Computed values

cubic boron arsenide (space group F-43m, cubic), sulfur on the arsenic site (S(As)), charge-neutral paramagnetic centers with 1 unpaired electron, N_def = 1×10^20 cm^-3 by HSE06 (partly with r²SCAN force constants) + T-matrix and Boltzmann transport (remark: the same calculation in r2SCAN missed its lab check; leaves out scattering by the defect's spin or reorientation; from a small supercell, whose images affect the defect strongly; the force constants are rough) → κL (300 K, defect mass perturbation only) 286 W/mK, lattice thermal conductivity at 300 K with defect scattering from force-constant changes only 178 W/mK
α-alumina, fluorine interstitial (F(i)), +1 charge state, 1 × 10²⁰ defects per cm³, excluding scattering by free carriers, isotropic average by HSE06 (partly with r²SCAN force constants) + T-matrix and Boltzmann transport (remark: the same calculation in r2SCAN missed its lab check on dopants that give free carriers; the defect's scattering is probably a little low; may not be converged in the phonon mesh) → phonon thermal conductivity at 300 K with mean free paths limited to 20 nm by boundary scattering 10.7 W/mK, phonon thermal conductivity at 300 K with mean free paths limited to 100 nm by boundary scattering 16.4 W/mK, phonon thermal conductivity at 300 K with mean free paths limited to 1000 nm by boundary scattering 23.4 W/mK
indium gallium zinc oxide (space group R3m, rhombohedral), vanadium on the zinc site, ordered approximant, q = +1 defect with 2 unpaired e⁻, 1E20 defects/cc, free-carrier scattering not included by r²SCAN + T-matrix and Boltzmann transport (remark: this method missed its lab check on dopants that give free carriers; the defect's scattering is probably a little low; leaves out scattering by the defect's spin or reorientation; the real, disordered material conducts heat much less well) → 300 K lattice thermal conductivity k⊥c 25.8 W/mK, κph(300 K) along c 16.8 W/mK
aluminum nitride, platinum interstitial (Pt(i)), neutral charge state, isotropic average by r²SCAN + T-matrix and Boltzmann transport (remark: this method missed its lab check; rough, as it's largely extrapolated to long waves) → phonon thermal conductivity at 300 K and a defect density of 1 × 10²¹ cm⁻³ 16.8 W/mK
4H-silicon carbide, rhenium on the carbon site (Re(C)), 4H polytype, C k site, charge state +3, Re relaxed off-site, free-carrier scattering neglected, defect concentration 1×10²⁰ cm⁻³, directionally averaged by PBEsol (partly with r²SCAN force constants) + T-matrix and Boltzmann transport (remark: the same calculation in r2SCAN missed its lab check on dopants that give free carriers; the defect's scattering is probably a little low; from a small supercell, whose images affect the defect strongly) → lattice thermal conductivity at 300 K with defect scattering from force-constant changes only 195 W/mK
β-Si3N4 (space group P63/m), P on Si's site, charge -3, P relaxed off the site, like an interstitial beside a vacancy, no free-carrier scattering, 1e20 defects/cm³, averaged over directions by HSE06 (partly with r²SCAN force constants) + T-matrix and Boltzmann transport (remark: the same calculation in r2SCAN missed its lab check on dopants that give free carriers; the defect's scattering is probably a little low; may not be converged in the phonon mesh; this method makes the pure crystal's conductivity far too high) → phonon thermal conductivity at 300 K with mean free paths limited to 20 nm by boundary scattering 15.3 W/mK, phonon thermal conductivity at 300 K with mean free paths limited to 100 nm by boundary scattering 27.3 W/mK, phonon thermal conductivity at 300 K with mean free paths limited to 1000 nm by boundary scattering 49.7 W/mK
indium phosphide, aluminum interstitial (Al(i)), net charge +2, 1 unpaired e⁻, 1E20 defects/cc, free-carrier scattering omitted by HSE06 (partly with r²SCAN force constants) + T-matrix and Boltzmann transport (remark: the same calculation in r2SCAN missed its lab check on dopants that give free carriers; the defect's scattering is probably a little low; leaves out scattering by the defect's spin or reorientation) → phonon thermal conductivity at 300 K with mean free paths limited to 20 nm by boundary scattering 3.43 W/mK, phonon thermal conductivity at 300 K with mean free paths limited to 100 nm by boundary scattering 7.12 W/mK, phonon thermal conductivity at 300 K with mean free paths limited to 1000 nm by boundary scattering 15.5 W/mK
diamond-cubic Ge (space group Fd-3m), I on Ge's site, charge +1, no free-carrier scattering, 1e20 defects/cm³ by PBEsol (partly with r²SCAN force constants) + T-matrix and Boltzmann transport (remark: the same calculation in r2SCAN missed its lab check on dopants that give free carriers; rough, as its electronic state depends on the k-points; the host's gap nearly or wholly closes in this functional; the force constants are rough) → κL (300 K, defect mass perturbation only) 43.2 W/mK, lattice thermal conductivity at 300 K with defect scattering from force-constant changes only 24.2 W/mK
α-Ga2O3 (space group R-3c), N on O's site, charge +5, N relaxed off the site, like an interstitial beside a vacancy, no free-carrier scattering, 1e20 defects/cm³, averaged over directions by r²SCAN + T-matrix and Boltzmann transport (remark: this method missed its lab check on dopants that give free carriers) → κL (300 K, defect mass perturbation only) 16.3 W/mK
zinc telluride, hydrogen on the tellurium site (H(Te)), charge state +1, off-site H (interstitial–vacancy-like), free-carrier scattering neglected, defect concentration 1×10²⁰ cm⁻³ by PBEsol (partly with r²SCAN force constants) + T-matrix and Boltzmann transport (remark: the same calculation in r2SCAN missed its lab check on dopants that give free carriers; the defect's scattering is probably a little low) → phonon thermal conductivity at 300 K with mean free paths limited to 20 nm by boundary scattering 1.96 W/mK, phonon thermal conductivity at 300 K with mean free paths limited to 100 nm by boundary scattering 3.22 W/mK, phonon thermal conductivity at 300 K with mean free paths limited to 1000 nm by boundary scattering 5.16 W/mK